Computed values

crystal & symmetry & case & method & remark & peak τ-scaled power factor σS²/τ at room temperature [×10¹⁰ W/(m K² s)] & peak τ-scaled power factor σS²/τ at 600 K [×10¹⁰ W/(m K² s)] & peak τ-scaled power factor σS²/τ at 900 K [×10¹⁰ W/(m K² s)] \\
\hline
bismuth telluroiodide & P3m1 & electrons as charge carriers & r2SCAN+SOC & The undoped crystal's own electrons and holes change the coefficient by 10 μV/K or more up to 10¹⁸ per cm³ at 600 K and up to 10¹⁹ at 900 K, and the second set's often at heavier doping and lower temperature too. Those values hang on the gap, and on giving electrons and holes the same relaxation time. r2SCAN usually makes a gap too narrow. HSE06 gives these bands a gap of 0.44 eV & 2.7 & 8.6 & 16 \\